Within r2SCAN meta-GGA, Ba3CaSi2 [Ibam] is found to have a shear modulus μ of 13.3 GPa, a Young's modulus of 33.2 GPa, a transverse contraction ratio of 0.25, a density of 3.75 g/cm3, a bulk modulus B of 20.3 GPa and a universal anisotropy index A^U of 0.80.
monoclinic C12H10CdCl2N6S2 [P2/c] was studied in r²SCAN+rVV10, where its density equals 1.97 g/cm3.
Within r²SCAN+rVV10, monoclinic C13H13NO2S [P21] is found to have an average atomic basin volume of carbon from Bader analysis of 10.1 Å3, an average atomic basin volume of hydrogen from Bader analysis of 6.0 Å3, an average atomic basin volume of oxygen from Bader analysis of 15.9 Å3, an average atomic basin volume of nitrogen from Bader analysis of 14.8 Å3 and an average atomic basin volume of sulfur from Bader analysis of 26.9 Å3.
Eu2Rh5B4 [Fmmm] was studied in r2SCAN meta-GGA, where its magnetic moment at the Eu site equals 6.69 μ_B.
orthorhombic BaGdAuSe3 [Cmcm] was studied in r²SCAN+rVV10, where its electron effective mass along the a axis equals 0.61 m0, its electron effective mass me* along the c direction equals 1.6 m0 and its electron effective mass along the b axis equals 2.1 m0.
Within r²SCAN+rVV10, triclinic RbSb2S4 [P-1] is found to have a mean Bader charge on rubidium atoms of 0.84 e, a mean Bader charge on antimony atoms of 1.22 e and a mean Bader charge on sulfur atoms of -0.82 e.
FrNaTe [P4/nmm] was studied in r²SCAN shifted to the HSE06 gap+SOC, where its refractive index at 589 nm (E ⊥ c) equals 2.29 and its RI at 589 nm (along c) equals 2.30.
Within r2SCAN meta-GGA, monoclinic Zr2Ru3Ga2 [C2/m] is found to have a CIE L* of 76, a CIELAB red-green coordinate a* of 1, a CIE 1976 b* coordinate of -1 and a metric chroma C*ab of 2.
Ir2Ga [Cmc21] was studied in r2SCAN meta-GGA, where its D(EF) equals 0.79 per eV per atom.
Within r²SCAN+rVV10, triclinic C8H6F3NO [P-1] is found to have a me* (20° from [1−10]) of 1.4 m0, a me* (25° from [110]) of 2.3 m0 and a me* (11° from [111]) of 8.5 m0.
orthorhombic Cu2Zn3Al [Fddd] was studied in r2SCAN meta-GGA, where its elastic stiffness constant C11 equals 159 GPa, its elastic stiffness constant C12 equals 99.3 GPa, its elastic stiffness constant C13 equals 80.0 GPa, its elastic stiffness constant C22 equals 160 GPa, its elastic stiffness constant C23 equals 93.8 GPa and its elastic stiffness constant C33 equals 201 GPa.
tetragonal VMoNi [P4/nmm] was studied in r2SCAN meta-GGA, where its elastic stiffness constant C11 equals 363 GPa, its elastic stiffness constant C12 equals 194 GPa, its elastic stiffness constant C13 equals 154 GPa, its elastic stiffness constant C33 equals 406 GPa, its elastic stiffness constant C44 equals 89.1 GPa and its elastic stiffness constant C66 equals 108 GPa.
Within r²SCAN+rVV10, triclinic PbCeCu2Cl8 [P-1] is found to have a DOS at EF with SOC of 0.78 per eV per atom.
tetragonal GdAu2Si2 [I4/mmm] was studied in r2SCAN meta-GGA, where its ε′(633 nm) equals 4.5 and its imaginary permittivity ε″ at 633 nm equals 19.
orthorhombic Y2IrPtGa4 [Amm2] was studied in r2SCAN meta-GGA, where its absorptive part of the interband relative permittivity at 0.5 eV equals 41, its absorptive part of the interband relative permittivity at 0.75 eV equals 26, its absorptive part of the interband relative permittivity at 1 eV equals 19, its absorptive part of the interband relative permittivity at 1.25 eV equals 19, its absorptive part of the interband relative permittivity at 1.5 eV equals 18 and its absorptive part of the interband relative permittivity at 2 eV equals 21.
rhombohedral VSiF6 [R-3] was studied in r²SCAN+U, where its principal EFG component Vzz at the F site equals 14.0 ×10²¹ V/m² and its (Vxx − Vyy)/Vzz at the F site equals 0.17.
Within r2SCAN meta-GGA, tetragonal MnPt8 [I4/mmm] is found to have a DOS at EF with SOC of 1.02 per eV per atom and an E_coh (SOC) of 5.17 eV/atom.
Within r2SCAN meta-GGA, orthorhombic CaRhGa [Pnma] is found to have a bare intraband plasma frequency ħω_p of 3.62 eV, a minimum unscreened plasma energy over polarizations of 2.36 eV, an energy of the lowest-lying plasmon of 12.25 eV, a localized surface plasmon resonance quality factor −ε1/ε2 at 633 nm of 0.26, an opaque-surface solar absorptance α_sol of 41 % and a visible transmittance T_vis at a film thickness of 10 nm of 31 %.
Within r²SCAN+rVV10, tetragonal potassium hexabromostannate [P4/mnc] is found to have an average atomic basin volume of potassium from Bader analysis of 22.9 Å3, an average atomic basin volume of tin from Bader analysis of 14.4 Å3 and an average atomic basin volume of bromine from Bader analysis of 37.6 Å3.
Within r2SCAN meta-GGA, monoclinic Zn11GaSn [C2/m] is found to have a principal EFG component Vzz at the Ga site of 2.22 ×10²¹ V/m², a (Vxx − Vyy)/Vzz at the Ga site of 0.40, a magnitude of CQ(Ga) of 9.19 MHz, a highest nuclear quadrupole resonance frequency of gallium of 4.71 MHz, a principal EFG component Vzz at the Sn site of 1.24 ×10²¹ V/m² and a (Vxx − Vyy)/Vzz at the Sn site of 0.41.
hexagonal PuNiP [P63/mmc] was studied in r2SCAN meta-GGA, where its magnetic moment at the Pu site equals 4.80 μ_B, its magnetic moment at the Ni site equals -0.22 μ_B and its magnetic moment at the P site equals -0.08 μ_B.
Within r2SCAN meta-GGA, monoclinic Pt2SnGe2 [C2/m] is found to have a shear modulus μ of 43.7 GPa, a Young's modulus of 117 GPa, a transverse contraction ratio of 0.34, a density of 11.5 g/cm3, a bulk modulus B of 123 GPa and a universal anisotropy index A^U of 1.9.
Within r²SCAN+U, NaNiInCl6 [P-31c] is found to have a formation energy relative to the convex hull of 3 meV per atom and a density of 3.16 g/cm3.
Within r²SCAN+rVV10, monoclinic TlHgICl2 [P21/m] is found to have an energy separation ΔE to the next valence band of 0.00 eV.